Task: estimate the DFT-r2SCAN result for cubic CuCo2S4 (Fd-3m, No. 227).
Answer: reflectance (450 nm) 42 %, reflectance (550 nm) 47 %, reflectance (633 nm) 45 % and reflectance (650 nm) 44 %

Task: estimate the DFT-r2SCAN result for hexagonal Zr10Ga3Sb3 (P-62m, No. 189).
Answer: reflectance (450 nm) 48 %, reflectance (550 nm) 52 %, reflectance (633 nm) 53 % and reflectance (650 nm) 52 %

Q: What does DFT-r2SCAN give for tetragonal ordered Ba0.5Sr0.5La (P4mm, No. 99)?
A: The reflectance (450 nm) is 61 %, the reflectance (550 nm) is 63 %, the reflectance (633 nm) is 65 % and the reflectance (650 nm) is 65 %.

Task: estimate the DFT-r2SCAN result for orthorhombic VWCoIr (Pmmm, No. 47).
Answer: reflectance (450 nm) 62 %, reflectance (550 nm) 63 %, reflectance (633 nm) 63 % and reflectance (650 nm) 63 %